Calculated properties

Calculations on MgPbSn₄Se₃S₃ (space group #10) with AM05 (remark: doubtful: it includes the strain energy of another functional's geometry) yield an energy of formation of -0.5 eV per atom. Calculations on Au2ScBO4 (space group I-4) with r2SCAN yield an energy of formation of -1.6 eV per atom.